DFT results

Crystal; Symmetry; Method; Result
Zr2ON2; Pnma; r2SCAN; "per-atom electron population of the occupied Zr(4d) states 2.0; normalized first moment of the occupied Zr 4d projected density of states about the VBM -3.59 eV; per-atom electron population of the occupied O(2p) states 4.9; normalized first moment of the occupied O 2p projected density of states about the VBM -3.86 eV; per-atom electron population of the occupied N(2p) states 4.1; normalized first moment of the occupied N 2p projected density of states about the VBM -2.74 eV"
Ni2CdTeO6; R3, no. 146; r2SCAN+U; "per-atom electron population of the occupied Cd(4d) states 9.9; normalized first moment of the occupied Cd 4d projected density of states about the VBM -6.52 eV; per-atom electron population of the occupied Ni(3d) states 8.2; normalized first moment of the occupied Ni 3d projected density of states about the VBM -2.56 eV; per-atom electron population of the occupied Te(5s) states 0.7; normalized first moment of the occupied Te 5s projected density of states about the VBM -9.91 eV"
Sn3NiY; Pbcm, no. 57; r2SCAN; "per-atom electron population of the occupied Sn(5p) states 2.7; DOS-weighted average of E − EF over occupied Sn 5p states -2.77 eV"
CuMoTi2; P4/mmm, no. 123; r2SCAN; "per-atom electron population of the occupied Ti(3d) states 2.9; DOS-weighted average of E − EF over occupied Ti 3d states -1.65 eV; per-atom electron population of the occupied Mo(4d) states 5.6; DOS-weighted average of E − EF over occupied Mo 4d states -1.85 eV; per-atom electron population of the occupied Cu(3d) states 9.6; DOS-weighted average of E − EF over occupied Cu 3d states -3.46 eV"
Al9La3Ge2; Immm, no. 71; r2SCAN; "per-atom electron population of the occupied La(5d) states 2.4; DOS-weighted average of E − EF over occupied La 5d states -2.62 eV; per-atom electron population of the occupied La(4f) states 0.2; DOS-weighted average of E − EF over occupied La 4f states -1.49 eV; per-atom electron population of the occupied Al(3p) states 2.0; DOS-weighted average of E − EF over occupied Al 3p states -3.37 eV"
AlZnIr2Ni2Hf2; P-4m2, no. 115; r2SCAN; "per-atom electron population of the occupied Hf(5d) states 3.2; DOS-weighted average of E − EF over occupied Hf 5d states -3.40 eV; per-atom electron population of the occupied Ni(3d) states 8.9; DOS-weighted average of E − EF over occupied Ni 3d states -2.12 eV; per-atom electron population of the occupied Ir(5d) states 8.1; DOS-weighted average of E − EF over occupied Ir 5d states -3.40 eV"
Ga2CoMn; I4/mmm, no. 139; r2SCAN; "per-atom electron population of the occupied Ga(4p) states 2.5; DOS-weighted average of E − EF over occupied Ga 4p states -4.38 eV"
PbCs3Ge2Br9; P-3m1, no. 164; r2SCAN+rVV10; "per-atom electron population of the occupied Cs(5p) states 6.0; normalized first moment of the occupied Cs 5p projected density of states about the VBM -8.75 eV; per-atom electron population of the occupied Pb(6s) states 1.9; normalized first moment of the occupied Pb 6s projected density of states about the VBM -7.99 eV; per-atom electron population of the occupied Pb(6p) states 1.5; per-atom electron population of the occupied Ge(4s) states 1.9"
Y166 (YMn6Sn6); P6/mmm, no. 191; r2SCAN; "per-atom electron population of the occupied Y(4d) states 2.4; DOS-weighted average of E − EF over occupied Y 4d states -2.47 eV; per-atom electron population of the occupied Mn(3d) states 5.7; DOS-weighted average of E − EF over occupied Mn 3d states -2.99 eV; per-atom electron population of the occupied Sn(5s) states 1.5; DOS-weighted average of E − EF over occupied Sn 5s states -7.73 eV"
Y3In; P63/mmc; r2SCAN; "per-atom electron population of the occupied Y(4d) states 2.0; DOS-weighted average of E − EF over occupied Y 4d states -1.19 eV; per-atom electron population of the occupied In(5s) states 1.2; DOS-weighted average of E − EF over occupied In 5s states -5.67 eV; per-atom electron population of the occupied In(5p) states 2.6; DOS-weighted average of E − EF over occupied In 5p states -1.67 eV"
Ca5Ag2Bi; I4/mcm; r2SCAN; "per-atom electron population of the occupied Ag(4d) states 9.9; DOS-weighted average of E − EF over occupied Ag 4d states -5.19 eV; per-atom electron population of the occupied Bi(6s) states 1.9; DOS-weighted average of E − EF over occupied Bi 6s states -11.13 eV; per-atom electron population of the occupied Bi(6p) states 4.9; DOS-weighted average of E − EF over occupied Bi 6p states -2.65 eV"
Ga2La6Ge; Immm, no. 71; r2SCAN; "per-atom electron population of the occupied La(5d) states 2.1; DOS-weighted average of E − EF over occupied La 5d states -1.22 eV; per-atom electron population of the occupied La(4f) states 0.1; DOS-weighted average of E − EF over occupied La 4f states -0.84 eV; per-atom electron population of the occupied Ga(4s) states 1.1; DOS-weighted average of E − EF over occupied Ga 4s states -5.76 eV"